Calculated properties

compound & space group & functional & average nearest-neighbor distance at the 12-coordinate Pd site [Å] \\
\hline
MgRh6Pd & C2/m & PBEsol & 2.701 \\